Formula; Symmetry; System; Theory; Remark; Result; measured
single Ni adatom on 1 ML pseudomorphic Ni/Ru(0001); -; -; transition-state theory on PBEsol; "not checked against measurements; it's partly embedded in the top layer; the added element's arrangement is assumed; the prefactor is assumed, and may be tenfold off"; "exchange rate per path with a surface atom at 25 °C 400000 s⁻¹; exchange rate per path with a surface atom at 100 °C 1.1e+07 s⁻¹; exchange rate per path with a surface atom at 250 °C 4.8e+08 s⁻¹; exchange rate per path with a surface atom at 400 °C 4e+09 s⁻¹"; -
a shorted capacitor of polar (Pca21) HfO2 (111) between N-ended WN(0001) electrodes; -; 6 cation planes thick, NiAs-type WN strained to fit the film, abrupt single-domain model, polarization counted from cubic fluorite; r2SCAN+rVV10; not checked against measurements; "second in-plane principal strain ε2 of the electrode lattice-matched to the film (tension positive) -5.0 %; electrode ε1 (higher principal value, matched to film, tensile +) -2.5 %"; -
the reaction acac* + NH3* → Hacac* + NH2* on Mo(110); -; Hacac: acetylacetone (enol), acac: acetylacetonate; RPBE//rev-vdW-DF2; the barrier may be too low, as DFT didn't follow the whole path; activation barrier with respect to the separately adsorbed reactants 1.28 eV; -
a-InGaZnO4 model prepared by cooling at 3 K/ps; -; "Zn atom (bonded to 4 O; 3.44 Å from the defect) at an O vacancy (charge +2; the missing O was bonded to 1 In, 2 Ga and 1 Zn; nearest metals In at 2.2 Å, Zn at 2.4 Å, Ga at 2.5 Å, Ga at 2.8 Å and In at 3.1 Å)"; HSE06 on r2SCAN geometries; "such values missed their lab check; a learned potential made the glass; the sign means little, as η is near 1"; zinc-67 quadrupolar coupling C_Q 31.9 MHz; -
diamond cubic Si; -; substitutional Au impurity (Au_Si), ground-state configuration in each charge state; DD-r2SCAN; the spin is unsure; "charge-state transition level (0/-1) referenced to the VBM 0.62 eV; shift per unit pressure of the (0/-1) defect level measured from the valence band edge, ET − EV -2 meV/GPa; linear pressure coefficient of E_CBM − ε(0/-1) -15 meV/GPa"; Si (Fd-3m): defect level above the valence band = 0.62 eV (for Au, acceptor)
gaseous Nb(OH)3; -; name: trihydroxoniobium; B2GP-PLYP-D3(BJ)//ωB97X-D3(BJ); "not checked against measurements; spin-contaminated"; VDE (anion) 0.60 eV; -
the gas-phase oxidative addition RhCl3 + H2 → RhH2Cl3; -; -; ωB97M-V//ωB97X-D3(BJ); -; "transmission coefficient κ (Eckart tunneling, highest TS, 100 °C) 1; transmission coefficient κ (Eckart tunneling, highest TS, 200 °C) 1; transmission coefficient κ (Eckart tunneling, highest TS, 300 °C) 1; transmission coefficient κ (Eckart tunneling, highest TS, 400 °C) 1"; -
Ru2Al3; I4/mmm; J ∥ [100] on (001), single crystal, Fuchs-Sondheimer-type diffuse surfaces with p = 0; r2SCAN + a Boltzmann size-effect model; "not checked against measurements; its bulk resistivity comes from a calculation that missed its lab check"; "resistivity of a 5 nm wide square wire at 295 K 20.6 μΩ·cm; resistivity of a 10 nm wide square wire at 295 K 13.6 μΩ·cm; resistivity of a 20 nm wide square wire at 295 K 9.91 μΩ·cm"; -
zinc blende Al0.67Sc0.33N with Gd on 12.5% of the cation sites; -; stress-free, one quasi-random Al26Sc16Gd6N48 cell; GGA-PBEsol; not checked against measurements; lattice constant a 4.642 Å; -
gaseous BMe(SiCl3); -; name: methyl(trichlorosilyl)boron; ωB97M-V//ωB97X-D3(BJ); not checked against measurements; adiabatic ionization potential 6.87 eV; -
polar orthorhombic (Pca21) HfO2 with Al on 12.5% of the cation sites and F on 6.25% of the anion sites; -; stress-free, one quasi-random Hf28Al4O60F4 cell, uniform polarization reversal with oxygen crossing the cation planes, through Pbcm; GGA-PBEsol; "not checked against measurements; a more distorted form of the stress-free polar phase is lower"; "energy barrier for polarization reversal 151.2 meV per formula unit; reaction energy of polarization switching, E_final − E_initial, without dopant rearrangement 12.8 meV per formula unit; half the switched polarization along c 80.8 μC/cm2"; -
clean (100)-oriented TiN surface; -; "surface Ti atom (bonded to 5 N, and to C of the adsorbate; 0.1 Å below the adsorbate-free surface's top heavy atom) beside intact adsorbed AlMe2Cl, adsorbed at an areal density of 0.86/nm²"; RPBE ΔSCF on r2SCAN+rVV10 geometries; "its lab check passed, but had no case like this; its calibration, in a metal, may not carry over"; Ti 2p3/2 BE (vs. EF, one-point calibration to experiment) 454.79 eV; -
MoCl5(ads) on bare monoclinic-phase WO3(001); -; molecularly adsorbed at 0.92 per nm²; r2SCAN+rVV10; -; "surface distortion energy 0.39 eV; ΔE_def of the adsorbate 0.63 eV; adsorbate-surface interaction energy E_int at the adsorbed geometry -2.44 eV; change in nonlocal dispersion energy on adsorption -0.55 eV; change in zero-point energy upon adsorption 0.03 eV; top harmonic vibrational wavenumber of the adsorbate 411 cm^-1"; -
Cl/Pt(110) with 4.6 Cl atoms nm⁻² adsorbed on the originally clean surface; -; reaction 1/2 Cl2(g) → Cl(surface), 0.87 nm² slab cell; RPBE//r2SCAN+rVV10; "r2SCAN+rVV10 missed its lab check; its electronic state is in doubt; r2SCAN+rVV10's magnetism here may be an artefact"; "mean ΔE_rxn from zero up to this coverage -1.56 eV; incremental reaction energy, averaged from 2.3 per nm² up to this coverage -1.54 eV"; -
amorphous Si3N4 surface with 4.3 NH2 nm⁻² and 4.3 NH nm⁻²; -; "reaction N-H* + Hf(OiPr)4 → N-Hf(OiPr)3* + iPrOH (Hf(OiPr)4 = tetraisopropoxohafnium) at a full inhibitor layer of acetic acid (bound by AcOH + NH2* → C2H3O2* + NH3; 4.3 per nm²), in-plane cell area 1.16 nm²"; HSE06-D3(BJ)//r2SCAN+rVV10; "not checked against measurements; its edge-sharing tetrahedra may be unusually reactive; one patch of a glass that a learned potential made; the slab has a lower form"; "apparent barrier (transition state vs. separated reactants) 0.81 eV; ΔETS, inhibited minus uninhibited surface, each at its best site 2.03 eV; ΔE, separated reactants → adsorbed products 0.40 eV; reaction energy from the separated reactants to the separated products 0.20 eV"; -
ZnSe; F-43m; glide on (111) with slip vector 1/6[11-2], glide set, εzz = +3% with z normal to the slip plane, energies as enthalpies at the resulting constant σzz; LDA on r2SCAN geometries; not checked against measurements; "unstable SFE with out-of-plane relaxation only 726 mJ/m²; GSFE at full slip (normal relaxation only) 16.1 mJ/m²"; -
a free-standing (100) film of 2 cation layers cut from brookite (Pbca) TiO2; -; indexed on a 9.2 × 5.4 × 5.1 Å cell, bare; r2SCAN+rVV10; "not checked against measurements; the film left that phase as it relaxed, and what it became depends on the search"; "surface excess energy per unit area relative to the parent crystal, averaged over both sides 1.002 J/m²; abs. face-to-face vacuum-level offset 0.00 eV"; -
gas-phase reaction Mo(MeCp)(CO)2(NO) → Mo(CO)2(NO) + MeCp; -; -; a collision-limit estimate on ωB97M(2)//PBE0-D3(BJ); "not checked against measurements; far from the other functionals"; "log10 of the upper-bound first-order rate constant (s⁻¹) in the high-pressure limit at 200 °C -37.9; log10 of the upper-bound first-order rate constant (s⁻¹) in the high-pressure limit at 300 °C -27.6; log10 of the upper-bound first-order rate constant (s⁻¹) in the high-pressure limit at 400 °C -20.4"; -
a-SiO2 (4.1 OH/nm²); -; "C atom (in a molecule with no bond to the surface; bonded to 2 H, N and C) of intact adsorbed BuNH2, adsorbed at an areal density of 0.69/nm²"; PBEsol ΔSCF on r2SCAN+rVV10 geometries; "its lab check passed, but had no case like this; one small patch, and a learned potential made the glass; the surface is metastable, as it has a lower form"; C 1s XPS binding energy referred to the vacuum level of the surface before adsorption and calibrated to a single measured peak 291.34 eV; -
isolated neutral C–Sc atom pair; -; lowest-energy state found, separate α and β spatial orbitals; scalar-relativistic r2SCAN; spin-contaminated, so the true ground state's may differ; net number of unpaired electrons at 0.15 Å 1; -
amorphous Ga-Zn mixed oxide with a molar Ga-to-Zn ratio of 1:1; -; "H atom (neighbours Zn at 1.60 Å (which has 3 O), Zn at 1.92 Å (3 O); nearest O at 2.51 and 2.68 Å) at an O vacancy holding one H (charge -1; as H on metal; the missing O was bonded to 1 Ga and 3 Zn; nearest metals Ga at 1.5 Å, Zn at 1.7 Å, Zn at 1.8 Å, Zn at 2.0 Å and Ga at 3.3 Å)"; HSE06 on r2SCAN geometries; "such values missed their lab check, which had only other elements; a learned potential made the glass; metals trap two of the electrons, and in HSE06 such forms are almost never as stable as charge +1"; "²H C_Q 0.050 MHz; electric field gradient asymmetry parameter 0.53"; -
substitutional Hf at the Ni site 2.1 Å below the Al/Ni-terminated NiAl(110) surface; -; -; RPBE on rescaled rev-vdW-DF2 geometries; the same calculation in rev-vdW-DF2 missed its lab check on pure metals; "substitution energy ΔE_sub (Hf source: solid Hf, Ni sink: bulk ferromagnetic Ni) 1.89 eV; segregation energy relative to the equivalent site 4.2 Å below the surface (negative if this site is favored) -0.45 eV"; -
an extra Cu atom in hydrogenated amorphous silicon nitride (SiN:H) with 20% H; -; charge +1, Fermi level at mid-gap, mean over cells' lowest sites; HSE06 on r2SCAN geometries; "not checked against measurements; the glass is a bond-switching model; the glass settled further in some cells; the guest binds to a flaw of the glass in some cells"; solution energy relative to a free Cu atom -1.94 eV; -
solid W(C6H9N2O)2O2 (C6H9N2O has SMILES CC(C)([O-])n1cccn1); -; molecular crystal, space group Cc, 2 formula units per primitive cell, hypothetical packing copied from the Mo analogue; rev-vdW-DF2; -; "ρ_calc 2.061 g/cc; unit-cell length along the unique axis 7.506 Å"; -